Crystal; Space group; Method; Result
RbHgBrF2; P21/m; r2SCAN+rVV10; "minimum mercury–fluorine bond distance d_min 2.15 Å; minimum mercury–bromine bond distance d_min 2.51 Å; minimum rubidium–fluorine bond distance d_min 2.64 Å"
Ag5As; Cmmm; r²SCAN; "nearest-neighbour Ag–Ag distance 2.89 Å; minimum silver–arsenic bond distance d_min 2.89 Å"
K2UZrS6; P21/c; r2SCAN+rVV10; "minimum uranium–sulfur bond distance d_min 2.54 Å; minimum zirconium–sulfur bond distance d_min 2.54 Å; minimum potassium–sulfur bond distance d_min 3.19 Å"
orthorhombic Pt3 W1; #59; r²SCAN; "nearest-neighbour Pt–Pt distance 2.71 Å; minimum tungsten–platinum bond distance d_min 2.73 Å"
rhombohedral Ag2 Sc2 Zn15; #166; r²SCAN; "nearest-neighbour Zn–Zn distance 2.48 Å; minimum silver–zinc bond distance d_min 2.66 Å; minimum scandium–silver bond distance d_min 3.02 Å"
MnCu3Au3; P63/m; r²SCAN; "minimum copper–gold bond distance d_min 2.61 Å; minimum manganese–gold bond distance d_min 2.65 Å"
monoclinic Cr1 Ga1 V1; #12; r²SCAN; "nearest-neighbour Cr–Cr distance 2.49 Å; minimum vanadium–chromium bond distance d_min 2.52 Å; nearest-neighbour Ga–Ga distance 2.59 Å"
SrBr2·6H2O; P321; r2SCAN+rVV10; "minimum oxygen–hydrogen bond distance d_min 0.97 Å; minimum hydrogen–bromine bond distance d_min 2.37 Å; minimum strontium–oxygen bond distance d_min 2.55 Å"
cubic Cr1 Cu4 Sn1; #216; r²SCAN; "nearest-neighbour Cu–Cu distance 2.44 Å; minimum chromium–copper bond distance d_min 2.87 Å; minimum copper–tin bond distance d_min 2.87 Å"
monoclinic Au3 In1 Mg1; #11; r²SCAN; "minimum gold–indium bond distance d_min 2.73 Å; minimum magnesium–gold bond distance d_min 2.74 Å"
Cs2MnP4O12; P21/c; r2SCAN+U; "minimum phosphorus–oxygen bond distance d_min 1.48 Å; minimum manganese–oxygen bond distance d_min 2.18 Å; minimum cesium–oxygen bond distance d_min 2.95 Å"
monoclinic Ba2 Cu1 P2; #12; r2SCAN+rVV10; "nearest-neighbour P–P distance 2.30 Å; minimum copper–phosphorus bond distance d_min 2.34 Å; minimum barium–phosphorus bond distance d_min 3.20 Å; nearest-neighbour Ba–Ba distance 3.31 Å"